rev-vdW-DF2 run on Ag in place of one Mo atom 5.0 Å below the Si-terminated tetragonal MoSi2(112) surface finished: Ag height above the topmost atoms of the clean surface = -5.00 Å, Ag displacement from the ideal lattice site = 0.04 Å, minimum Ag–Si interatomic distance = 2.65 Å, minimum Ag–Mo interatomic distance = 3.20 Å, Bader charge of the silver atom = -0.34 e, maximum relaxation distance of any host atom = 0.23 Å
rev-vdW-DF2 run on Rh single atom + V_S(top) in free-standing 1H-NbS2 monolayer, transition state for permeation through the layer finished: ΔE_def(sheet) = 2.66 eV
RPBE//rev-vdW-DF2 run on splitting of cyclo[CH2CH2CH2CHCH2CH2CHCH] into cycloocta-1,5-diene and atomic hydrogen on rhodium (111) (all species adsorbed), cod: 1,5-cyclooctadiene finished: reaction barrier measured from the adsorbed reactant = 0.43 eV
r²SCAN + Landauer transport run on Co_Ni substitution at the Σ3 (112)[1-10] STGB in CsCl-type NiAl, segregant areal density 4.98 nm^-2 (remark: this method missed its lab check on pure metals' clean boundaries; the solute hardly binds there; the solute's site lies off the boundary plane; what a magnetic solute adds depends strongly on the functional; the functionals differ on the solute's moment; may not be converged) finished: specific resistance, ↑ spin channel only = 0.591 fΩ m², spin-down channel area-specific resistance = 2.13 fΩ m²
r²SCAN+rVV10 run on one Bi atom on defect-free freestanding single-layer 1H-WSe2, at its adsorption site (remark: this method missed its lab check) finished: distance of the atom from the monolayer mid-plane = 4.82 Å
r²SCAN+rVV10 run on clean Si(001)-2x1, reaction SiH3CH3(g) → SiH3* + CH3* (dissociative adsorption; the two halves go to the two atoms of one dimer) at whichever two nearby dimer atoms give the lowest path (bare Si and bare Si), 2.36 nm² surface cell finished: length of the newly formed Si-Si bond in the product = 2.34 Å, C-Si bond length of the newly formed bond in the product = 1.88 Å
r²SCAN ΔSCF on HSE06 geometries run on HfO2 on Si(001) with an interfacial SiO2 layer, Si atom (bonded to 2 O at 1.62 to 1.65 Å and 2 Si at 2.38 to 2.40 Å; 0.3 Å into the Si from the Si/SiO2 interface at the channel's lower face) in a stack (remark: atoms' shifts narrowly missed their lab check; one small model of the interface; the frozen core made Si's shifts 12% too large in test molecules) finished: ΔE_B(Si 2p) referenced to the average line position inside the silicon = 1.85 eV
r²SCAN run on amorphous InGaZnO4 (a-InGaZnO4), Zn atom (bonded to 3 O; 2.26 Å from the defect) at interstitial H (charge -1; as H on metal; nearest metals In at 1.9 Å, Zn at 2.1 Å, Ga at 2.1 Å, Zn at 2.3 Å and In at 3.1 Å) (remark: not checked against measurements; a learned potential made the glass; usually not the lowest form at this charge; without the cell's charged background, about 0.2 eV higher per unit of positive charge; with the core hole its sign may differ) finished: initial-state Zn 1s binding energy relative to the average for zinc in the defect-free film = 0.68 eV, ΔE_B(Zn 1s, initial state) with respect to the same site in the defect-free cell = -0.12 eV
spin-polarized r²SCAN+rVV10 on geometries relaxed without spin run on short-circuited NbN(111)/Hf0.5Zr0.5O2(001)/NbN(111) capacitor with a polar Pca2_1 film and Nb-terminated electrodes, film thickness 8 cation planes, ordered cation arrangement, misfit strain taken up by rock-salt NbN, sharp interfaces, no domain walls, P measured from cubic fluorite (remark: the same calculation in HSE06 missed its lab check; an electrode reconstructed) finished: φ_Bn at the interface where P points from the electrode into the film = 0.93 eV, electron barrier Φ_e at the interface with positive bound polarization charge = 0.33 eV, p-type Schottky barrier with polarisation pointing away from the interface = 3.66 eV, hole injection barrier at the electrode to which the polarization points = 4.27 eV
ωB97X-D3(BJ) run on gaseous MoO2(NH2NH)I finished: electric dipole moment = 6.19 D
HSE06 run on α-quartz silica (space group P3221), defect pair of a Mg atom occupying a Si lattice site and a C atom occupying a Si lattice site (Mg_Si–C_Si), charge -1, spin 1/2, about C1 symmetry, nucleus: Si with 4 O at 1.56 to 1.65 Å, 4.66 Å from the atom with the most spin (remark: the isotropic part lacks core polarization) finished: eigenvalue of A(²⁹Si) closest to zero = -0.85 MHz, intermediate-magnitude principal value of the ²⁹Si hyperfine tensor = -0.98 MHz, ²⁹Si HF tensor principal value A_ii (largest in magnitude) = -1.65 MHz
HSE06 on r²SCAN geometries run on amorphous In-Ga-Zn oxide (In:Ga:Zn = 1:4:1), Zn atom (bonded to 4 O at 1.94 to 2.08 Å), defect-free, quenched sample 2 (remark: such values missed their lab check; a learned potential made the glass) finished: C_Q(⁶⁷Zn) = 18.3 MHz